| compound | system | theory | remark | incorporation energy (negative if favorable) [eV] |
|---|---|---|---|---|
| clean (110) surface of GaAs | reaction Bi (adatom) + As (top layer) → Bi (top layer) + As (adatom) (incorporation of an adatom), 1.35 nm² simulation cell | HSE06-D3(BJ)//r²SCAN+rVV10 | not checked against measurements | 0.70 |